DFT results

Crystal  System  Method  Remark  ETS(covered) − ETS(clean), both relative to the gas phase [eV]
the reaction Rh(cod)(Cp)* + O* → Rh(cyclo[CCHCHCHCH])(cod)* + OH* on Rh(111) precovered with 5.1 O per nm²  1.57 nm² cell, cod: 1,5-cyclooctadiene  optB88-vdW//rev-vdW-DF2  the same calculation in rev-vdW-DF2 missed its lab check on clean surfaces' barriers; the barrier may be too high, as the path starts above the reactants' lowest state; a lower path, on which other bonds change too, may exist; the clean surface's cell may differ in width  0.53
reaction Co(CO)3(NO)* → Co(CO)3* + NO* on Co/Si-terminated CoSi(100) precovered with 6.8 Cl per nm²  lateral cell area: 1.17 nm²  r2SCAN+rVV10//rev-vdW-DF2  the same calculation in rev-vdW-DF2 missed its lab check on clean surfaces' barriers; the surface itself rearranges; the layer rearranges into a higher form than its reference, and a lower one may exist; the slab's lower magnetic state isn't used; the clean surface's value is doubtful  2.06
reaction Ir(MeCp)(chd)* → Ir(cyclo[CH2CHCHCHCHCH])(MeCp)* + H* on Ir(111) precovered with 1.2 (MeCp) per nm²  1.61 nm² cell, chd: 1,3-cyclohexadiene  rev-vdW-DF2  this method missed its lab check on clean surfaces' barriers; it binds differently on the clean surface  0.32
decomposition of adsorbed SiH4 to adsorbed SiH3 and adsorbed H on silicon-terminated C54 TiSi2(111) with 10.3 preadsorbed chlorine atoms per square nanometer  lateral cell area: 1.36 nm²  r2SCAN+rVV10//rev-vdW-DF2  the same calculation in rev-vdW-DF2 missed its lab check on clean surfaces' barriers; the layer has a lower arrangement that the search missed; the surface itself rearranges; counts from the reactant's rearranged layer; the top may be too high, as its layer is in a higher form than the reactant's; may include a further rebuilding of the surface; the clean surface's value is doubtful; it binds differently on the clean surface  1.11
the reaction MoH2Cp2* → MoH2(Cp)* + (Cp)* on Mo(110) precovered with 4.6 NH per nm²  1.75 nm² cell  optB88-vdW//rev-vdW-DF2  the same calculation in rev-vdW-DF2 missed its lab check on clean surfaces' barriers; the clean surface was searched harder than the layer; the clean surface's value is doubtful  0.68
the reaction Ni(EtCp)2* → Ni(cyclo[C(CHCH3)CHCHCHCH])(EtCp)* + H* on Al/Ni-terminated NiAl(110) precovered with 12.2 Al per nm²  1.64 nm² cell  r2SCAN+rVV10//rev-vdW-DF2  the same calculation in rev-vdW-DF2 missed its lab check on clean surfaces' barriers; it binds differently on the clean surface  -0.42
reaction Ru(cyclo[CCHCHCHCHCH])(chd)* → Ru(chd)* + cyclo[CCHCHCHCHCH]* on Ru(0001) precovered with 7.5 CO per nm²  1.59 nm² cell, chd: 1,3-cyclohexadiene  r2SCAN+rVV10//rev-vdW-DF2  the same calculation in rev-vdW-DF2 missed its lab check on clean surfaces' barriers; the clean surface's cell may differ in width  0.71
breakdown of surface-bound Al(CH3)2Cl to adsorbed Al(CH3)Cl and CH3 fragments on Al-terminated θ-CuAl2(001) already covered by 2.2 × 10¹⁴ acac ligands/cm²  1.83 nm² cell, acac: acetylacetonate  RPBE//rev-vdW-DF2  the layer has a lower arrangement that the search missed; the surface itself rearranges; it binds differently on the clean surface; the clean surface's cell may differ in width  1.41
the reaction Mo(N(CH3)2)4* → Mo(N(CH3)2)3* + N(CH3)2* on Si-terminated tetragonal MoSi2(112) precovered with 6.1 Cl per nm²  1.65 nm² cell  rev-vdW-DF2  this method missed its lab check on clean surfaces' barriers; the surface itself rearranges; the layer rearranges into a higher form than its reference, and a lower one may exist; the search may have missed a lower arrangement of the layer; may include a further rebuilding of the surface; the clean surface's value is doubtful; it binds differently on the clean surface  1.31
reaction SiH2Cl2* → SiH2Cl* + Cl* on Si-terminated CoSi2(111) precovered with 6.3 CH2CHCH2 per nm²  lateral cell area: 1.12 nm²  RPBE//rev-vdW-DF2  the layer rearranges into a higher form than its reference, and a lower one may exist; the search may have missed a lower arrangement of the layer; the clean surface was searched harder than the layer; only an estimate, as no saddle converged; it binds differently on the clean surface  7.57
reaction RuF4* → RuF3* + F* on Al-terminated RuAl(100) precovered with 11.2 F per nm²  lateral cell area: 1.07 nm²  r2SCAN+rVV10//rev-vdW-DF2  the same calculation in rev-vdW-DF2 missed its lab check on clean surfaces' barriers; the surface itself rearranges; may include the slab's own magnetism; the layer rearranges into a higher form than its reference, and a lower one may exist; the top lies below the separated reactants or products  2.96
the reaction H2* → 2 H* on Ni/Si-terminated NiSi(111) precovered with 2.6 Si per nm²  1.16 nm² cell  optB88-vdW//rev-vdW-DF2  the same calculation in rev-vdW-DF2 missed its lab check on clean surfaces' barriers; it binds differently on the clean surface  0.33